DFT results

amorphous (Nb2O5)0.424(La2O3)0.271(ZrO2)0.305 by r²SCAN with HSE06's shift (remark: a learned potential made the glass) → computed E_Tauc 4.57 eV, refractive index n at λ = 633 nm 2.102